At the DD-PBE0 on HSE06 geometries level, Cl on O's site next to La on Zr's site in monoclinic ZrO2 (P21/c) (charge -1, spin 1/2, on the O site with 3 Zr at a mean 2.09 Å, about C1 symmetry, nucleus: Zr with 6 O at 2.05 to 2.30 Å and 1 Cl at 2.49 Å, with the most spin) (remark: hardly checked against measurements for such a metal; much of the isotropic part may be the PAW potential's error; the isotropic part is numerically unsure by about 3 MHz; the orbital term is left out, and may be large; the isotropic part lacks core polarization) shows a ⁹¹Zr isotropic hyperfine coupling constant of 67.3 MHz.

According to DD-PBE0 on HSE06 geometries, F on O's site next to La on Zr's site in HfZrO4 (Pc) (polar orthorhombic phase, Hf and Zr in alternate (001) planes, charge -1, spin 1/2, on the O site with 1 Hf and 2 Zr at a mean 2.11 Å, about C1 symmetry, nucleus: Zr with 6 O at 2.11 to 2.42 Å and 1 F at 2.17 Å, with the most spin) (remark: hardly checked against measurements for such a metal; this charge is never the stable one; much of the isotropic part may be the PAW potential's error; the isotropic part is numerically unsure by about 3 MHz; the orbital term is left out, and may be large; the isotropic part lacks core polarization) has a ⁹¹Zr isotropic hyperfine coupling constant of 86.3 MHz.